Computed values

| compound | symmetry | case | method | remark | result | observed |
|---|---|---|---|---|---|---|
| cubic ScFe4Ga | F-43m, no. 216 | tungsten-on-scandium substitution, 1/4 substitution | HSE06 | doubtful: it includes the strain energy of another functional's geometry | substitution energy 2.32 eV | - |
| monoclinic Y3Ni8Ga | Cm, no. 8 | neutral vacancy on the yttrium sublattice (next to 3 Ga, 12 Ni and 1 Y), supercell size: 36 atoms, reference: pure elements | HSE06 | doubtful: it includes the strain energy of another functional's geometry | formation energy 1.48 eV | - |
| FePt2Au | P4/mmm | (110) surface, 3.9 Å film | PBEsol | - | density of states within about 0.2 eV of the Fermi level 0.889 states/eV per atom; spin polarisation near the Fermi level -43.94 %; largest spin moment on one atom 3.176 μB | - |
| triclinic Cd3HgZnS5 | P1, no. 1 | neutral antisite zinc on the cadmium sublattice (site 1 of 3), supercell size: 30 atoms, reference: pure elements | HSE06 | doubtful: it includes the strain energy of another functional's geometry | formation energy -0.30 eV | - |
| BiInTe3 | P21/m | sheet, 2 layers | rVV10 | - | cleavage energy 0.26 J/m2 | - |
| tetragonal ZrAuCu | I4mm, no. 107 | - | r2SCAN+SOC | - | density of states within about 0.2 eV of the Fermi level 0.529 states/eV per atom; mean Fermi velocity 2.236 10⁵ m/s | - |
| CaInO2Cl | C2/m | (100) surface, 5.4 Å film | r²SCAN | - | computed smallest direct gap 2.134 eV | - |
| orthorhombic Pt4NiCu11 | Fmmm, no. 69 | neutral antisite platinum on the copper sublattice (site 5 of 5), supercell size: 32 atoms, reference: pure elements | SevenNet-0 (machine-learned potential) | - | formation energy -0.25 eV | - |
| tetragonal Mg4Pd3In | P4/mmm, no. 123 | - | r²SCAN | - | lattice constant a 4.418 Å; lattice constant c 7.025 Å | - |
| orthorhombic Pt4In | Imma, no. 74 | - | HSE06 | - | density of states within about 0.2 eV of the Fermi level 0.491 states/eV per atom | - |
| tetragonal Cu6ZnCdSn4O12 | I4mm, no. 107 | - | vdW-DF2 | - | density of states within about 0.4 eV of the Fermi level 0.397 states/eV per atom | - |
| tetragonal dipalladium silicide | P4/nmm, no. 129 | (100) surface, 9.3 Å thick layer | TM | - | work function 4.66 eV | Pd2Si (P-62m): work function = 5.1 eV (approximate mid-value of reported values) |
| hexagonal Mg3Y3PtSi2 | P-62m, no. 189 | (10-10) surface, 18.6 Å thick layer | r²SCAN | - | surface energy 1.36 J/m2 | - |
| monoclinic Ca2In2Bi3 | C2/m, no. 12 | (110) surface, 8.7 Å thick layer | optB88-vdW | - | density of states within about 0.2 eV of the Fermi level 0.601 states/eV per atom | - |
| rhombohedral ordered In0.5Al0.5Sb | R3m, no. 160 | (11-20) surface, 4.5 Å thick layer | PET-OMat-S+D3(BJ) (machine-learned potential) | - | surface energy 0.54 J/m2 | - |
| monoclinic Zr8NO3 | C2/m, no. 12 | - | r²SCAN | - | lattice constant a 10.38 Å; lattice constant b 6.573 Å; lattice constant c 7.700 Å | - |